DFT results

tetragonal Ti2MoNi [P4/mmm] by SevenNet-l3i5 (machine-learned potential) (remark: without LO-TO splitting) → maximum zone-center phonon frequency (no LO-TO splitting) 260 1/cm
tetragonal CoPt2Ni [I4/mmm] by EAM (force field) (remark: without LO-TO splitting) → maximum zone-center phonon frequency (no LO-TO splitting) 245 1/cm
orthorhombic Ti2Co7 [Fmmm] by DFT (PBEsol) (remark: without LO-TO splitting) → maximum zone-center phonon frequency (no LO-TO splitting) 422 1/cm
tetragonal LaCuCoP2 [I-4m2] by DFT (PBEsol) (remark: without LO-TO splitting) → maximum zone-center phonon frequency (no LO-TO splitting) 337 1/cm